When the neutral He interstitial (He_i) in ordered In0.75Ga0.125Al0.125N (P3m1) (32-atom supercell, referenced to the pure elements) is calculated with rev-vdW-DF2 (remark: doubtful: it includes the strain energy of another functional's geometry), the formation energy is 1.2 eV. We ran DFT-HSE06 on neutral antisite Mo on the Ru sublattice (Mo_Ru) (next to 3 Mo, 8 Ru and 1 W) in ordered W0.5Mo0.5Ru3 (P-3m1) (48-atom supercell, referenced to the pure elements) (remark: doubtful: it includes the strain energy of another functional's geometry) and found that its formation energy is 0.5 eV. We ran DFT-HSE06 on a thin film exposing the (110) face of InLa (thickness ≈ 14 Å) and found that its density of states within about 0.2 eV of the Fermi energy is 0.410 states/eV per atom. We ran rev-vdW-DF2 on a substitutional Te impurity at the S site (Te_S) (site 2 of 2) in ZrSSe (Pmn2_1) (Te doping level: 25%) and found that its calculated energy of the lowest unoccupied state relative to the highest occupied state is 0.000 eV.